Simulation summary

RuH(PF3)3 on Ru(0001)
functional: rev-vdW-DF2
remark: some starts fell apart, so it may be short-lived
net Bader charge on the adsorbate: -0.40 e
work function change on adsorption (one adsorbate per 1.59 nm²): 0.22 eV
highest harmonic wavenumber of the adsorbate: 957 cm-1

CO adsorbed on Rh(111) precovered with 9.9 CO per nm², 1.01 nm² cell
functional: rev-vdW-DF2
net Bader charge on the adsorbate: -0.01 e
work function change on adsorption: -0.01 eV
highest harmonic wavenumber of the adsorbate: 2041 cm-1